Calculations on ZrPtSb (space group F-43m) with r2SCAN, for the best-conducting or the mean polarisation yield an energy of the lowest plasmon for the best-conducting or the mean polarisation of 14.58 eV. Calculations on Ba2ThS3 (space group P-3m1) (wavelength: 633, thickness: 200) with PBEsol, for the best-conducting or the mean polarisation yield an energy of the lowest plasmon for the best-conducting or the mean polarisation of 1.71 eV. Calculations on copper dialuminide (space group Pnma) (wavelength: 633, thickness: 10) with r2SCAN, for the best-conducting or the mean polarisation yield an energy of the lowest plasmon for the best-conducting or the mean polarisation of 17.25 eV. Calculations on HfTiCF2 (space group P3m1) with r2SCAN+rVV10, for the best-conducting or the mean polarisation yield an energy of the lowest plasmon for the best-conducting or the mean polarisation of 7.24 eV. With r2SCAN+rVV10, for the best-conducting or the mean polarisation, we obtain for Li2PtTe (space group F-43m) an energy of the lowest plasmon for the best-conducting or the mean polarisation of 5.48 eV. Calculations on ordered Ba0.5Sr0.5Cd (space group Fm-3m) (wavelength: 633, thickness: 10) with PBE, for the best-conducting or the mean polarisation yield an energy of the lowest plasmon for the best-conducting or the mean polarisation of 7.68 eV. Calculations on BaCu2 (space group P6/mmm) with r2SCAN, for the best-conducting or the mean polarisation yield an energy of the lowest plasmon for the best-conducting or the mean polarisation of 6.60 eV. Calculations on BaZnSb8 (space group P4/nmm) (wavelength: 633, thickness: 10) with PBEsol, for the best-conducting or the mean polarisation yield an energy of the lowest plasmon for the best-conducting or the mean polarisation of 13.51 eV.